Computed values

formula, system, theory, volume/cation [Å3]
tetragonal HfO₂ (P42/nmc) with Ce on 6.25% of cation sites in a layer-by-layer filling of adjacent cation planes normal to the polar phase's b axis, "relaxed lattice, Hf₃₀Ce₂O₆₄ simulation cell", r2SCAN+rVV10, 33.40